Calculations on the (100) surface of orthorhombic NiGe (Pnma) (10.5 Å film) with DFT-r2SCAN yield a density of states within about 0.2 eV of the Fermi level of 0.398 states/eV per atom. Calculations on the (110) face of WMoN (I41md) (7.5 Å thick) with DFT (LDA) yield a density of states within about 0.2 eV of the Fermi level of 0.623 states/eV per atom. Calculations on a 2D form of HfZrTi2Se8 (P2/m) (2L) with PBE+D3(BJ) (remark: doubtful) yield a density of states within about 0.2 eV of the Fermi level of 0.168 states/eV per atom. Calculations on a sheet of NbWS3Se (C2/m) (1 layer) with vdW-DF2 yield a density of states within about 0.2 eV of the Fermi level of 0.595 states/eV per atom. With DFT (LDA), we obtain for the (100) face of TaIrSi2 (Pmn21) (8.3 Å thick) a density of states within about 0.2 eV of the Fermi level of 0.574 states/eV per atom. Calculations on the (100) face of Ti4O5 (I4/m) (10.0 Å thick) with DFT (LDA) yield a density of states within about 0.2 eV of the Fermi level of 0.380 states/eV per atom. Calculations on the (100) face of Hf4N3 (I4/mmm) (9.0 Å thick) with DFT-r2SCAN yield a density of states within about 0.2 eV of the Fermi level of 0.547 states/eV per atom. With DFT-PBE, we obtain for the (101) surface of L10 PdPt (P4/mmm) (6.8 Å film) a density of states within about 0.2 eV of the Fermi level of 2.194 states/eV per atom.